We ran DFT (PBE) on the (110) surface of Mg2ZnPd (space group Fm-3m) (11.4 Å film) and found that its surface energy σ is 0.89 J m-2.
When the (0001) surface of delta-Ni2Al3 (space group P-3m1) (4.9 Å film) is calculated with MEAM (force field), the surface energy σ is 1.17 J m-2.
We ran rev-vdW-DF2 on a marcasite-type RuTe₂(100) slab (space group Pnnm) (film thickness 10.7 Å) (remark: doubtful: it includes the strain energy of another functional's geometry) and found that its surface energy σ is 1.57 J m-2.
We ran SevenNet-l3i5 (machine-learned potential) on the (11-20) surface of Ti3NbAl2C2 (space group P3m1) (6.1 Å film) and found that its surface energy σ is 2.15 J m-2.
When an ordered Hf₀.₅Zr₀.₅O₂(001) slab (space group P2₁) (film thickness 10.6 Å) is calculated with DFT (PBEsol) (remark: doubtful: it includes the strain energy of another functional's geometry), the surface energy σ is 2.65 J m-2.
When a Mo₅As₄(110) slab (space group I4/m) (film thickness 13.5 Å) is calculated with DFT (PBEsol), the surface energy σ is 1.18 J m-2.
When an ordered GaP₀.₅Sb₀.₅(100) slab (space group Pmn2₁) (film thickness 6.2 Å) is calculated with SevenNet-l3i5 (machine-learned potential), the surface energy σ is 0.46 J m-2.
We ran DFT (PBEsol) on an YScIn₂N₄(11-20) slab (space group R-3m) (film thickness 6.7 Å) and found that its surface energy σ is 1.96 J m-2.
When the (100) surface of In5N2P3 (space group Imm2) (7.8 Å film) is calculated with DFT (PBE) (remark: doubtful: it includes the strain energy of another functional's geometry), the surface energy σ is 0.59 J m-2.
We ran PET-OMat-S (machine-learned potential) on a TaW(010) slab (space group P2/m) (film thickness 11.3 Å) and found that its surface energy σ is 2.70 J m-2.
When a perovskite CdSnO₃(001) slab (film thickness 5.6 Å) is calculated with DFT (PBE), the surface energy σ is 0.96 J m-2.
We ran DFT (PBE) on a ZrSiN₂O(010) slab (space group Cc) (film thickness 5.7 Å) and found that its surface energy σ is 1.44 J m-2.
We ran DFT (PBE) on the (10-10) surface of NiAl (space group R-3m) (8.7 Å film) and found that its surface energy σ is 1.41 J m-2.
We ran PBE+D3(BJ) on an ordered In₀.₅Ga₀.₅Sb(11-20) slab (space group P3m1) (film thickness 6.7 Å) (remark: doubtful: it includes the strain energy of another functional's geometry) and found that its surface energy σ is 0.55 J m-2.
When an AgCdSb(110) slab (space group F-43m) (film thickness 11.6 Å) is calculated with DFT (PBE) (remark: doubtful: it includes the strain energy of another functional's geometry), the surface energy σ is 0.45 J m-2.
When a HfN(10-10) slab (space group P6₃/mmc) (film thickness 10.9 Å) is calculated with PET-OMat-S (machine-learned potential), the surface energy σ is 1.54 J m-2.
When a (0001) slab of low quartz (SiO₂) (film thickness 10.9 Å) is calculated with SevenNet-l3i5 (machine-learned potential), the surface energy σ is 2.19 J m-2. Measurements on SiO2 (quartz, P3121) find a mean surface energy of 0.78 J/m² (powder).
When a beta-tin Si(001) slab (film thickness 10.5 Å) is calculated with SCC-DFTB (tight binding) (remark: doubtful), the surface energy σ is 0.58 J m-2. As measured, Si (Fd-3m) has a surface energy of 1.23 J/m² ({111} implied).
We ran DFT (PBEsol) on the (100) surface of ZrCuSiAs (space group P4/nmm) (5.5 Å film) and found that its surface energy σ is 1.91 J m-2.
We ran DFT (PBEsol) on a Cd₂ZnTe₃(110) slab (space group Cmc2₁) (film thickness 13.2 Å) and found that its surface energy σ is 0.25 J m-2.
When the (10-10) surface of NbReSi (space group P-62m) (17.8 Å film) is calculated with DFT (PBEsol) (remark: doubtful: it includes the strain energy of another functional's geometry), the surface energy σ is 2.90 J m-2.
We ran SevenNet-0 (machine-learned potential) on the (100) surface of eta2-AlCu (space group C2/m) (13.9 Å film) and found that its surface energy σ is 1.06 J m-2.
We ran DFT (PBEsol) on a Ga₃Al₂PSb₄(100) slab (space group Imm2) (film thickness 8.5 Å) and found that its surface energy σ is 0.61 J m-2.
We ran DFT (LDA) on a MnPdTe₂(10-10) slab (space group P-3m1) (film thickness 3.6 Å) (remark: doubtful: it includes the strain energy of another functional's geometry) and found that its surface energy σ is 0.70 J m-2.